crystal & symmetry & system & method & remark & result \\
\hline
amorphous Ga-Zn oxide (Ga:Zn = 1:5) & - & H on metal at an O vacancy holding one H (charge -1; with two electrons trapped on metals) & r2SCAN & such values missed their lab check, which had only other elements; a learned potential made the glass; some sites may ionize in a larger cell; some sites aren't minima in HSE06; most sites are probably less stable than at charge +1 & mean absolute value of C_Q(H-2) over the 6 sites bonded to 3 Zn 0.042 MHz \\
initially bare TiN(100), then modified (added H: 11.2 per nm²) & - & recoil ejection of NH3 from the surface, kick along the outward normal to the group NH3 as a whole, which has 1 N-Ti bond to the surface and whose N lies 0.49 Å below the highest atom, 0.71 nm² cell at 0 K & r²SCAN molecular dynamics & not checked against measurements; may be off, as the trajectory didn't conserve energy well & estimated residual outward kinetic energy of NH$_3$ after escape, for a recoil energy of 1.129 eV 0.01 eV \\
3-atom iridium cluster supported on fluorinated α-Al$_2$O$_3$(0001) at a bridging fluorine coverage of 15.3 nm⁻² & - & energetically preferred 3D or upright adsorption geometry & r²SCAN+rVV10 & - & minimum Ir-Ir interatomic distance in the cluster 2.33 Å; d$_{min}$(F_surf) 2.55 Å; Σq_Bader over the cluster atoms 0.02 e; cluster-projected net spin moment, Hirshfeld scheme 2.9 μB; cluster–support adhesion energy, E$_{adh}$ (gas-phase cluster fixed in the adsorbed geometry as reference, positive for binding) 0.59 eV \\
a-InZnO (In:Zn = 1:2) & - & Zn atom (bonded to 4 O at 1.94 to 2.08 Å), defect-free, melt-quenched sample 7 & LAK on r²SCAN geometries & such values missed their lab check; a learned potential made the glass & ⁶⁷Zn quadrupole coupling C_Q (eQV_zz/h) 18.2 MHz \\
hydroxylated hexagonal La2O3(0001), with 10.0 OH per nm² & - & surface O atom (bonded to 3 La, and to Al of the adsorbate; 0.3 Å below the adsorbate-free surface's top heavy atom; one of 2 alike) beside the adsorbed product of the step O-H* + O-AlMe(OiPr)* → (O)2Al(OiPr)* + CH4 (earlier: AlMe2(OiPr) monomer binds at O-H and loses Me as CH4), coverage 0.83 per nm² & r²SCAN on r²SCAN+rVV10 geometries & one of several forms of this termination; the surface is metastable, as it has a lower form; the product may have lower forms & ground-state Bader charge of O -1.51 e; range of initial-state O 1s core-level shifts among like atoms (max − min) 0.10 eV \\
clean Co(0001) surface & - & band of the Co-O stretch of O bonded to three Co and Mo (mixed with the Mo-O stretch of O bonded to three Co and Mo; one mode per cell) at the reacting site after the step MoOCl4 → MoOCl3* + Cl*, in-plane cell area of 0.8 nm² & rev-vdW-DF2 & not checked against measurements; the product may have lower forms & IR intensity per cell with the field normal to the surface 1.0 km/mol \\
alpha-quartz SiO2 & P3221 & F on O's site next to a vacancy of O, net spin 0 μB at charge +3 and 1 μB at charge +2, in a metastable form at charge +3 & DD-r²SCAN & one charge is never the lowest (negative U); the pair isn't bound at some charges; an unsure charge correction & (3+/2+) CTL above the VBM 2.54 eV; (3+/2+) CTL below the CBM 8.04 eV \\
a-InZnO (In:Zn = 2:1) & - & O atom (bonded to 3 In; to 2 In and 1 Zn without the defect; 2.02 Å from the defect) at interstitial H (charge +1; as a hydroxyl; nearest metals In at 2.6 Å, Zn at 2.6 Å, In at 2.7 Å, In at 2.7 Å and In at 3.0 Å) & LAK on r²SCAN geometries & such values missed their lab check; a learned potential made the glass; includes a lasting rearrangement of the glass & ¹⁷O NMR quadrupolar coupling parameter C_Q 3.23 MHz \\
cubic gallium phosphide (GaP) & F$\bar{4}$3m, #216 & interstitial Ni at the full screw dislocation core, Burgers vector 1/2⟨110⟩, line along ⟨110⟩, core structure: glide set, reconstructed with a double period, one defect per 15.4 Å of line & r2SCAN & - & d$_{min}$(Ni–X) in bulk, X = any neighboring atom, charge state 0 2.26 Å; Löwdin partial charge of Ni in the bulk for the 0 charge state 0.52 e; relaxation volume in the bulk, charge state 0 6.0 Å3 \\
isolated Pb atom on H–Si(111) with one H bonded to every outermost Si atom & - & - & HSE06//r²SCAN+rVV10 & the same calculation in r2SCAN+rVV10 missed its lab check on barriers; it has partly or wholly broken a bond of the surface; assumes that the spin changes freely along the path & E$_a$ for hopping along the fast-diffusion direction 0.710 eV \\
rutile TiO$_2$ & P4$_2$/mnm, #136 & Pd atom occupying a Ti lattice site (Pd$_\text{Ti}$), charge +2, spin 1, about Cs symmetry, nucleus: O with 3 Ti at 1.91 to 2.04 Å, 2.76 Å from the atom with the most spin, mean of 4 alike & r²SCAN on HSE06 geometries & a lower, rearranged state exists & eQV_zz/h at the ¹⁷O nucleus 1.10 MHz; N↑ − N↓ in the atom's Voronoi cell 0.029 electrons \\
bare monoclinic HfO2(001) & - & C atom (in C3H10NSi; bonded to 3 H and Si; one of 3 alike) of reacted SiMe3(NHSiMe3) (split into C3H10NSi (on Hf) and C3H9Si (on O)), coverage 0.95 per nm² & HSE06 ΔSCF on r²SCAN+rVV10 geometries & its lab check passed, but had no case like this; the surface is metastable, as it has a lower form; other products may be lower & C 1s core ionization energy (relative to the vacuum level of the surface with no adsorbate, calibrated using one experimental peak) 289.10 eV \\